Within vdW-DF3-opt2, BaCaNi [P21/m] is found to have a theoretical band gap of 0.00 eV. Within PET-OMAD-S (machine-learned potential), SiGe8C [R3m] is found to have a shear modulus (Hill average) of 42.60 GPa, a Young's modulus (Hill average) of 107.7 GPa, an elastic constant C11 of 132.7 GPa, an elastic constant C12 of 47.52 GPa, an elastic constant C13 of 40.94 GPa and an elastic constant C33 of 160.1 GPa. Within PBEsol, Mg2CdHgTe4 [I-4] is found to have a formation energy of -0.54 eV per atom. LiO8 [F222] was studied in HSEsol, where its density of states within about 0.2 eV of the Fermi level equals 0.153 states/eV per atom. RuPt [P4/mmm] was studied in v2-sregTM, where its density of states within about 0.4 eV of the Fermi level equals 1.345 states/eV per atom. MoAl4 [I4/m] was studied in MACE-MPA-0 (machine-learned potential), where its volume equals 14.8 Å³ per atom. Within MS-PBEl, zirconium disilicide (ZrSi2) [Cmcm] is found to have a density of states within about 0.2 eV of the Fermi level of 0.234 states/eV per atom. Sn3SiO8 [R-3] was studied in PET-OMat-S (machine-learned potential) (remark: without LO-TO splitting), where its highest zone-center phonon frequency equals 690 cm⁻¹. SnGeSi8 [Cm] was studied in SCAN (remark: doubtful: it includes the strain energy of another functional's geometry), where its formation energy equals 0.06 eV per atom. Ba2PbF6 [Immm] (+1.6% equibiaxial strain in (010), other strain components zero) was studied in SevenNet-l3i5+D3(BJ) (machine-learned potential), where its lowest optical phonon at the zone centre (negative if imaginary) equals -53.10 cm⁻¹. kesterite-type Li2CuPS4 was studied in HSE06 (remark: doubtful: it includes the strain energy of another functional's geometry), where its formation energy equals -0.82 eV per atom. Ga2AlP3 [P3m1] was studied in MACE-MPA-0 (machine-learned potential), where its lowest optical phonon at the zone centre (negative if imaginary) equals 50.48 cm⁻¹.